DFT results

Formula, Space group, System, Method, Remark, Result
Li2SnGeSe2S2, Cm, -, DFT (PBEsol), -, ΔHf -0.7 eV/atom
Sn3Ge3Si2, R3m, -, SOGGA11, -, average DOS within approximately ±0.2 eV of the Fermi level 0.256 states/eV per atom
RbTcF6, Fm-3m, +3% biaxial strain parallel to (110), DFT (PBEsol), without LO-TO splitting, highest Γ-point phonon frequency 656 cm-1
Rb3NaCuI5, Imm2, -, HSE06 hybrid DFT, -, calculated energy band gap 3.0 eV